free-standing slab model of the anatase (I41/amd) TiO2 (110) surface containing 6 cation layers, bare surfaces by one-shot HSE06 on r²SCAN+rVV10 orbitals and geometries (remark: not checked against measurements; one-shot gaps come out too wide in this compound; the k-mesh can miss a band edge) => electron affinity referenced to the mean vacuum level of the two surfaces 3.39 eV, theoretical band gap (counting any surface states) 4.69 eV
a free-standing (111) film of 5 cation layers cut from monoclinic (P21/c) HfO2, with 1 H2O taken up on each face per 49 Å² cell by r²SCAN+rVV10 (remark: not checked against measurements; sensitive to the arrangement of H; the k-mesh can miss a band edge) => electron affinity measured from the bulk E_C to the mean of the two surface vacuum levels 2.57 eV